Simulation summary

At the DFT-PBEsol level, a neutral arsenic-on-selenium antisite (next to 3 As and 3 Bi) in a sheet of BiAsSe3 (45-atom supercell) shows a height between the outermost atoms of 6.783 Å, a mean outward shift of the defect site's first shell of neighbours of -0.072 Å and a largest shift of a host atom of 0.289 Å.
At the DFT-PBEsol level, Rh4Ni5 (space group I4/mmm) shows a net magnetic moment of 0.49 μB/atom.
At the DFT-PBEsol level, the Ba-Rh-Cu compound BaRhCu2 (space group R3m) shows an elastic constant C13 of 21.11 GPa, an elastic constant C33 of 111.7 GPa, an elastic constant C44 of 7.72 GPa and a Poisson's ratio (Hill average) of 0.337.
At the BLYP level, the (11-20) surface plane of rubidium chromium selenide RbCrSe2 (space group R3m) (7.6 Å thin film) shows a largest spin moment on one atom of 3.322 μB.
At the DFT-HSE06 level, the (110) surface of PtCu2Al (space group F-43m) (6.3 Å film) shows a calculated band gap of 0.00 eV.
According to DFT-HSE06, the (11-20) surface plane of Pt-Ni-Al compound PtNi3Al6 (space group P3m1) (8.1 Å thin film) has a density of states within about 0.2 eV of the Fermi level of 0.302 states/eV per atom.
According to HSE12s, the (110) surface of Zr2TiNb2N5 (space group I4mm) (8.8 Å film) has a density of states within about 0.2 eV of the Fermi level of 0.254 states/eV per atom.
According to DFT-HSE06, the (100) surface plane of Pd-Ni compound Pd3Ni7 (space group C2/m) (19.1 Å thin film) (remark: doubtful: the cells may be in different spin or electronic states, so their differences needn't come from the stated change) has a density of states within about 0.2 eV of the Fermi level of 0.250 states/eV per atom, a spin polarisation near the Fermi level of -22.87 % and a largest spin moment on one atom of 1.190 μB.